Computed values

Compound & Space group & Theory & Remark & Enthalpy of mixing ΔH_mix from the C2/m end members BiAsSe and SbAsSe [meV atom⁻¹] \\
\hline
BiSbAs2Se2 & C2/m & MACE-MPA-0 (machine-learned potential) & doubtful: it includes the strain energy of another functional's geometry & -1.020 \\
BiSb3As4Se4 & Cm & MACE-MPA-0 (machine-learned potential) & doubtful: it includes the strain energy of another functional's geometry & 0.494 \\